crystal, system, theory, result
"one Au atom on free-standing monolayer 1H-MoS2 with a 21.8° tilt boundary of pentagons and heptagons, with S-S bonds", at its deepest site, r2SCAN+rVV10, atom-to-midplane distance of the sheet 1.08 Å; Bader charge on the Au atom 0.00 e; nearest-neighbor Au–S distance 2.29 Å; nearest-neighbor Au–Mo distance 2.71 Å
"single Ru atom on suspended pristine single-layer 1H-MoS2, 6% biaxial tension applied", at its deepest site, r2SCAN+rVV10, atom-to-midplane distance of the sheet 0.00 Å; Bader charge on the Ru atom 0.32 e; Hirshfeld magnetic moment of Ru 0.00 μ_B; total spin magnetic moment 0 μ_B; nearest-neighbor Ru–S distance 2.31 Å; nearest-neighbor Ru–Mo distance 2.36 Å
Li single atom + 2 V_Se2 (adjacent columns) in free-standing 1H-WSe2 monolayer, at the transition state for passing through, r2SCAN+rVV10, "atom-to-midplane distance of the sheet 0.00 Å; Bader charge on the Li atom 0.84 e; Hirshfeld magnetic moment of Li 0.14 μ_B; total spin magnetic moment 3 μ_B; nearest-neighbor Li–W distance 2.41 Å; deformation energy, E_def, of the 2D sheet 0.67 eV"
Cr single atom + 2 V_S2 (adjacent columns) in free-standing 1H-MoS2 monolayer, at the transition state for passing through, r2SCAN+rVV10, atom-to-midplane distance of the sheet 0.34 Å; Bader charge on the Cr atom 0.74 e; Hirshfeld magnetic moment of Cr 2.09 μ_B; total spin magnetic moment 2 μ_B; nearest-neighbor Cr–Mo distance 2.28 Å; nearest-neighbor Cr–S distance 2.37 Å